Calculated properties

rev-vdW-DF2 run on the reaction Ti(CH3NCH2)(N(CH3)2)* → Ti(N(CH3)2)* + CH3NCH2* on Al-terminated Al3Ti(110) precovered with 8.6 C per nm², 1.4 nm² cell (remark: this method missed its lab check on clean surfaces' barriers; the surface itself rearranges; the layer rearranges into a higher form than its reference, and a lower one may exist; the layer has a lower arrangement that the search missed; the barrier may be too high, as the path starts above the reactants' lowest state; may include a further rebuilding of the surface) finished: activation barrier from the adsorbed reactant = 1.62 eV
r2SCAN+rVV10 run on Si(100)(2×1) with 0.5 ML NH2 and 0.5 ML H paired on each dimer, with NH2 confined to one side of the row, surface Si atom (bonded to H and 2 Si, and to F of the adsorbate; 1.6 Å below the adsorbate-free surface's top heavy atom) beside reacted XeF2 (split into Xe (with no bond to the surface) and 2 × F (on Si)), θ = 0.85 nm⁻² (remark: other products may be lower) finished: bond length Si-H = 1.50 Å, bond length Si-Si = 2.35 Å, bond length Si-F (to the adsorbate) = 1.61 Å
HISS run on monoclinic HfO2, tungsten–silicon defect pair (W_Hf–Si_Hf), μ_tot(q = +2) = 0 μB, μ_tot(q = +1) = 1 μB (remark: such barriers missed their lab check, and real ones can be far lower) finished: classical capture barrier from the configuration-coordinate curves (electron capture at charge +2) = 1.05 eV, Marcus capture barrier (electron capture at charge +2) = 1.06 eV
r2SCAN+rVV10 run on TeO2 glass, reaction Te-O + NH3 → Te-NH2 + H-O of one molecule with one Te-O bond, scission of a representative 1.99 Å bond, with 4 O around the attacked tellurium and 2 Te subtending 123° at the leaving oxygen (remark: barely checked against measurements; a learned potential made the glass; probably about 0.2 eV too low, to judge by coupled cluster on molecules; the attacked bond doesn't fully break) finished: transition-state energy (relative to the free gas and the empty glass) = 1.64 eV
r²SCAN run on cubic Cu (Fm-3m), Co-S complex formed by replacing two Cu atoms with one Co and one S, 108-site supercell, pair separation 4.39 Å, lattice-site separation 4.37 Å, 2 common host neighbors (remark: a lower filling of the d orbitals may be missing) finished: magnetic moment of Co = 1.87 μB, magnetic moment of S = 0.00 μB
optB88-vdW on rev-vdW-DF2 geometries run on clean wz-ZnO(10-10) surface, ordered monolayer of the carboxylic acid C7H5F9O2 (R-COOH → RCOO* + H*, R = 1H,1H,2H,2H-perfluorohexyl, H* on a surface anion), packing density 2.98 molecules/nm², 1 per supercell (remark: not checked against measurements) finished: reaction energy per molecule (from the uncoated surface and the gas, negative if favourable) = -3.22 eV
RPBE ΔSCF on r2SCAN+rVV10 geometries run on bare Ru(0001), N atom (bonded to 2 C and Ta, and to Ru of the surface; one of 3 alike) of intact adsorbed Ta(NMe2)5, coverage 0.99 per nm² (remark: not checked against measurements; at best metastable, as a reacted form is lower) finished: core-level N 1s binding-energy shift (relative to N bonded to 2 C and Ta in gaseous Ta(NMe2)5, a mean over 5 such atoms, after adding the adsorbate-free surface's work function) = 0.41 eV
r2SCAN+rVV10 run on NH2/H-terminated AlN(10-10) (one NH2 on each surface Al, one H on each surface N), band of the Al-N stretch of NH2 bonded to Al (mixed with the rock of NH2 bonded to Al; motion of the slab's own bonds; 5 modes per cell) at the reacting site after the step N-H* + MoO2Cl2 → N-MoO2Cl* + HCl, cell covering 0.9 square nanometres (remark: not checked against measurements; the product may have lower forms) finished: infrared intensity (per cell, field normal to the surface) = 37 km/mol
harmonic transition-state theory on optB88-vdW//rev-vdW-DF2 run on SiH2Cl2* → SiHCl2* + H* on the Si-terminated NiSi2(111) surface with 5.2 CH2CHCH2/nm² preadsorbed, 1.15 nm² of surface per periodic cell (remark: the same calculation in rev-vdW-DF2 missed its lab check on clean surfaces' barriers; the layer has a lower arrangement that the search missed; the barrier may be too high, as the path starts above the reactants' lowest state; the surface itself rearranges; the layer rearranges into a higher form than its reference, and a lower one may exist; the search may have missed a lower arrangement of the layer) finished: log10 of the reaction probability per collision from the gas (300 °C, if the layer doesn't block it) = -16.7
LAK ΔSCF on r2SCAN geometries run on amorphous mixed oxide of indium, gallium and zinc in the atomic proportions 3:1:1, Zn atom (neighbours O at 1.91, 1.99 and 2.00 Å; H at 1.62 Å; nearest metal In at 3.01 Å; 1.62 Å from the defect) at an O vacancy with one H 3.9 Å away (charge -1; as H on metal; the missing O was bonded to 2 In and 1 Zn; the metals nearest to the vacant site are Ga at 1.1 Å, Zn at 1.8 Å, Zn at 2.0 Å, In at 3.3 Å and Zn at 3.4 Å) (remark: not checked against measurements; a learned potential made the glass; it may ionize in a larger cell; metals trap two of the electrons, and in HSE06 such forms are almost never as stable as charge +1; without the cell's charged background, about 0.2 eV higher per unit of positive charge) finished: core-level Zn 2p binding-energy shift (relative to its element's mean in the defect-free film) = -0.08 eV
DD-RSH-CAM run on monoclinic GaAl7N8 (Cm), magnesium at an interstitial site (Mg_i), ordered phase of the alloy (remark: a lower state may be missing; the carriers may be the host's own; this method missed its lab check) finished: transition level below conduction band (+2/0) = 1.12 eV
r2SCAN+rVV10 run on hydroxylated α-cristobalite SiO2(101) with 4.9 single silanols per nm², reaction O-H* + SbI3 → O-SbI2* + HI (first ligand exchange), cell cross-section 1.63 nm² parallel to the surface finished: length of the new Sb-O bond in the product = 1.94 Å
G0W0@ωB97X-D3(BJ)//ωB97X-D3(BJ) run on gaseous WHCl4, name: tetrachlorohydridotungsten (remark: not checked against measurements) finished: binding energy of occupied level 1 (counted from the highest, with levels of like energy grouped) = 8.4 eV, binding energy of occupied level 2 (counted from the highest, with levels of like energy grouped) = 11.0 eV, binding energy of occupied level 3 (counted from the highest, with levels of like energy grouped) = 11.3 eV, binding energy of occupied level 4 (counted from the highest, with levels of like energy grouped) = 11.7 eV, binding energy of occupied level 5 (counted from the highest, with levels of like energy grouped) = 12.0 eV, binding energy of occupied level 6 (counted from the highest, with levels of like energy grouped) = 12.8 eV
HSE06 run on Zn on Al's site near the interface of amorphous Al2O3 on amorphous In3GaZn2O8, 1.3 Å into the amorphous Al2O3 from interface 1, at a site bonded to 4 O (remark: one site in one model; includes a wider rearrangement of the stack; involves a charge at which the stack's own anions bond to each other; this method missed its lab check) finished: effective correlation energy U (charge 0) = -0.48 eV
optB88-vdW//rev-vdW-DF2 run on Si2Cl6 adsorbate on the Si termination of NbSi2(10-12) with an existing CH3 adlayer (6.5 CH3 nm⁻²), 1.53 nm² of surface per periodic cell (remark: the same calculation in rev-vdW-DF2 missed its lab check on clean surfaces; the surface itself rearranges; may include a further rebuilding of the surface) finished: adsorption energy (negative if bound) = -0.70 eV, change in adsorption energy from the clean surface (positive if weaker) = -0.02 eV
r2SCAN with HSE06 band edges run on CuAu-I GaAlAs2, vanadium incorporated on the aluminum sublattice, ordered alloy, chemical potentials referenced to the elemental phases (remark: not checked against measurements) finished: formation energy with Fermi level in mid gap = 1.12 eV, most stable charge with Fermi level in mid gap = 0.00 e
r2SCAN+rVV10 on r2SCAN geometries run on interstitial Sr solute atom in hydrogen-containing amorphous silicon nitride (SiN:H, 20% H), q = 0, mean over supercells (remark: not checked against measurements; the glass is a bond-switching model; a lower path may be missing; the guest binds to a flaw of the glass in some cells) finished: barrier to migrate 10 Å from its lowest site = 3.31 eV
BEEF-vdW on rescaled rev-vdW-DF2 geometries run on outdiffusion of chlorine at the TaSi2(10-12) surface with Si termination, 1.0 Cl nm⁻², initial state: lowest-energy site 2.15–4.3 Å deep, final state: lowest-energy site ≤ 2.15 Å deep (remark: not checked against measurements; metastable, as a structure with a displaced host atom lies over 1 eV lower; the saddle leads to a state with a displaced host atom; not the effective barrier, as the route passes a lower minimum that would trap the atom) finished: energy of the saddle point relative to the starting site (without zero-point energy) = 0.00 eV
r2SCAN ΔSCF on r2SCAN+rVV10 geometries run on clean Pt(111), Al atom (bonded to 9 Pt of the surface) of the adsorbed product of the step AlMe2* → AlMe* + Me* (earlier: AlMe3 monomer dissociates at its bond to Me), θ = 0.94 nm⁻² (remark: not checked against measurements; one Me had left the Al atom beforehand, which the equation doesn't show; the program warned about the relaxation's electronic state; the product may have lower forms) finished: core-level Al 2p3/2 binding-energy shift (relative to Al bonded to 3 C in gaseous AlMe3, after adding the adsorbate-free surface's work function) = -0.81 eV, initial-state part of the Al 2p3/2 shift (relative to Al bonded to 3 C in gaseous AlMe3, after adding the adsorbate-free surface's work function) = 2.49 eV, final-state (screening) part of the Al 2p3/2 shift (relative to Al bonded to 3 C in gaseous AlMe3, after adding the adsorbate-free surface's work function) = -3.30 eV
HSE06 run on 4H-SiC (P63mc), Mg on Si's site next to P on Si's site, in its lowest form at each charge (remark: not checked against measurements) finished: change in formation energy at a hydrostatic volume change of -1.5% (charge +1, Fermi level at the valence band top) = 102 meV, change in formation energy at a hydrostatic volume change of +1.5% (charge +1, Fermi level at the valence band top) = -103 meV, change in formation energy at -2% biaxial strain in the (001) plane (charge +1, Fermi level at the valence band top) = 304 meV, change in formation energy at +2% biaxial strain in the (001) plane (charge +1, Fermi level at the valence band top) = -254 meV, change in formation energy at -1% strain under uniaxial stress along [100] in the most favourable orientation (charge +1, Fermi level at the valence band top) = 85 meV, change in formation energy at +1% strain under uniaxial stress along [100] in the most favourable orientation (charge +1, Fermi level at the valence band top) = -69 meV
r²SCAN run on GaAs, gold incorporated on the gallium sublattice (Au_Ga), charge state -2 (remark: such values missed their lab check, which had only other elements; one k-point can split like atoms by about 0.3 eV) finished: initial-state Ga 2p binding-energy shift from the perfect crystal (mean over 11 atoms 4.0 Å from the defect's centre) = -0.59 eV
r²SCAN run on Ga2O3 in the amorphous phase, O atom (of a hydroxyl; neighbours Ga at 1.85 Å (which has 5 O), Ga at 2.01 Å (6 O); H at 1.003 Å; 1.0 Å from the defect) at interstitial H (charge -1; as a hydroxyl; nearest metals Ga at 2.4 Å, Ga at 2.5 Å, Ga at 2.7 Å, Ga at 3.3 Å and Ga at 3.3 Å) (remark: such values missed their lab check; a learned potential made the glass; metals trap two of the electrons; includes a lasting rearrangement of the glass; the sign means little, as η is near 1) finished: quadrupole coupling C_Q of ¹⁷O = 5.27 MHz, field-gradient asymmetry η = 0.90
r²SCAN run on amorphous Ga-Zn oxide (Ga:Zn = 5:1), O atom (bonded to 3 Ga; 3.27 Å from the defect) at an O vacancy holding one H (charge -1; as H on metal; the missing O was bonded to 2 Ga and 2 Zn; nearest metals Zn at 1.6 Å, Ga at 1.8 Å, Ga at 2.1 Å, Zn at 2.2 Å and Ga at 3.2 Å) (remark: not checked against measurements; a learned potential made the glass; metals trap two of the electrons; without the cell's charged background, about 0.2 eV higher per unit of positive charge; with the core hole its sign may differ) finished: initial-state O 1s binding-energy shift (relative to its element's mean in the defect-free film) = -0.45 eV, initial-state O 1s binding-energy shift (relative to the same atom without the defect) = -0.24 eV
PBEsol (partly with r2SCAN force constants) + T-matrix and Boltzmann transport run on wurtzite GaN (P63mc), Bi on Ga's site, charge +2, no free-carrier scattering, 1e20 defects/cm³, 300 K, relaxation-time approximation (remark: the same calculation in r2SCAN missed its lab check on dopants that give free carriers; the defect's scattering is probably a little low; from a small supercell, whose images affect the defect strongly) finished: phonon frequency (below which 50% of the heat is carried) = 2.0 THz, phonon mean free path (below which 50% of the heat is carried) = 330 nm